First-principles data

According to PBEsol, the neutral vacancy in germanium in No. 164 (36 atoms per supercell, pure elements as reference) has a formation enthalpy of 2.14 eV. Experiment gives Ge (Fd-3m) a vacancy formation energy of 192.9 kJ/mol, or 1.999 eV. According to SevenNet-0 (machine-learned potential), a (11-20)-oriented surface of NiCu3 in No. 166 (5.0 Å thick film) has a specific surface energy of 1.64 J/m². At the LDA level, a substitutional B impurity at the C site in Nb2CN in No. 187 (1 of 12 replaced) shows a substitutional energy of 1.38 eV. According to PBEsol, Ga4Sb3P in No. 215 (remark: doubtful: it includes the strain energy of another functional's geometry) has a mixing enthalpy with respect to F-43m GaSb and F-43m GaP of 43.02 meV atom⁻¹. At the r²SCAN+rVV10 level, a neutral native Hf interstitial in hafnium(IV) oxide in No. 164 (oxygen-rich, 27 atoms/cell) (remark: doubtful: it includes the strain energy of another functional's geometry) shows a formation enthalpy of 11.51 eV. According to LDA, a sheet of Janus SnSSe in No. 156 (2L) has a me* of 0.33 m₀. According to PBE, a (001) film of potassium fluoride (thickness ~14 Å, Rb replacing the outermost K atoms) has a computed Eg of 4.71 eV. At the PBE+D3(BJ) level, a sheet of HfPt3Se8 in No. 10 (2L) shows an E_vac − E_CBM of 4.70 eV. At the RPBE+D3 level, O substituting for N in Ca2NH in P-3m1 (1 in 9) (remark: doubtful: it includes the strain energy of another functional's geometry) shows a substitutional energy of -3.07 eV. According to PBEsol, a (010)-oriented surface of HfZrIn2 in No. 11 (4.1 Å thick film) has a specific surface energy of 1.42 J/m². According to PBEsol, a (111)-oriented surface of TeS3 in No. 229 (6.4 Å thick film) has a computed Eg of 0.00 eV. According to PBE, a neutral Ga-site vacancy (next to 2 Bi and 2 P) in Ga3P2Bi in No. 119 (30 atoms per supercell, pure elements as reference) has a formation enthalpy of 0.80 eV. According to TPSS, a substitutional Al impurity at the Ga site (site 6 of 6) in Ga6AsSb5 in No. 8 (1 of 18 replaced) (remark: doubtful: it includes the strain energy of another functional's geometry) has a substitutional energy of 0.03 eV. According to LDA, a (001)-oriented surface of scheelite-type zirconium orthogermanate (10.5 Å thick film) has a VBM depth below vacuum of 7.86 eV. According to r²SCAN+SOC, Ga substituting for Sn in Cd2SnSe3 in P-3m1 (1 in 4) has a near-Fermi-level density of states (DOS, window half-width ≈ 0.4 eV) of 0.144 states/eV per atom. At the PET-OMat-S (machine-learned potential) level, a substitutional vanadium impurity at the Si site (site 1 of 2) in ZrSi5N8 in No. 82 (1 of 10 replaced) shows a substitutional energy of 0.95 eV. According to PBEsol, a (100)-oriented surface of In5P3Bi2 in No. 119 (4.4 Å thick film) has an E_vac − E_CBM of 3.73 eV. At the rev-vdW-DF2 level, alpha-cristobalite silicon(IV) oxide shows a computed Eg of 6.15 eV. Experimentally, SiO2 (phase not stated) has a band gap of 9.0 eV (indirect). At the MACE-MPA-0+D3(BJ) (machine-learned potential) level, a sheet of WSSe in R3m (4 layers) shows a cleavage energy of 0.54 J/m². According to PBEsol, a (010)-oriented surface of FeNiB2 in No. 26 (11.7 Å thick film) has a work function of 5.17 eV. According to PBEsol, the (001) surface of Pd in Fm-3m (11.6 Å film) has a near-Fermi-level density of states (DOS, window half-width ≈ 0.2 eV) of 2.135 states/eV per atom. According to PBEsol, a (110)-oriented surface of CoNi3B2 in No. 42 (3.6 Å thick film) has a near-Fermi-level density of states (DOS, window half-width ≈ 0.2 eV) of 0.961 states/eV per atom, a spin polarization ratio near the Fermi energy of -48.39 % and a maximum atom-resolved spin moment of 1.204 μB. According to PBE, spinel Y2CdSe4 in Fd-3m has a hole effective mass (harmonic mean over directions) of 0.346 m₀. At the PBE level, wurtzite indium mononitride shows an a-axis length of 3.580 Å, a c-axis length of 5.788 Å, a ρ of 6.658 g cm⁻³, a mean nearest-neighbor separation of 2.183 Å and a shortest interatomic distance of 2.183 Å. As measured, it has a = 3.533, c = 5.692 Å and a density of 6.81 g/cm³ (298 K).